First-principles data

bare Ir(111), surface Ir atom (bonded to 9 Ir, and to C of the adsorbate; 0.1 Å above the adsorbate-free surface's top heavy atom) beside the adsorbed product of the step NMe2* → MeN=CH2* + H* (earlier: NMe2 is adsorbed alone), coverage 0.98 per nm² by RPBE ΔSCF on r2SCAN+rVV10 geometries (remark: its lab check passed, but had no case like this; the product may have lower forms) -> Ir 4f7/2 binding energy (referenced to the Fermi level, calibrated to one measured line) 60.51 eV, binding energy offset of the iridium 4f7/2 photoemission peak from the substrate's own peak -0.29 eV